First-principles data

stannite Cu₂CdSiTe₄, temperature: 300 by r2SCAN+rVV10 -> lattice thermal conductivity along c at 300 K by the Boltzmann equation in r2SCAN 4.25 W/(m K)
NaInSn2 [P212121], temperature: 300 by r2SCAN+rVV10 -> lattice thermal conductivity along c at 300 K by the Boltzmann equation in r2SCAN 0.81 W/(m K)